{"compound": "Sr2Ti2O5", "space_group": "P4/mmm", "system": "neutral C interstitial, 36-atom cell, from the pure elements", "method": "PBEsol", "defect formation enthalpy ΔH_f [eV]": 1.57}